r2SCAN+rVV10 gives the reaction Ti-O + H2 → Ti-H + H-O of one molecule with one Ti-O bond in amorphous TiO2 (at one 1.83 Å bond picked for a low transition state, with the attacked Ti bonded to 6 O, and the leaving O to 2 Ti at an angle of 146° to the bond, before the molecule comes) (remark: a learned potential made the glass) a Bader charge of the attacked Ti of 2.32 e and a Bader charge of the leaving O of -1.08 e.